Simulation summary

With SevenNet-0 (machine-learned potential), we obtain for ordered PbMg₀.₅Zn₀.₅Te₂ (#47) (remark: without LO-TO splitting) a highest optical phonon frequency at Γ of 154 1/cm.